Q: What does r2SCAN give for RbTlRhF6 in P312?
A: The average electron effective mass is 25.00 m_0.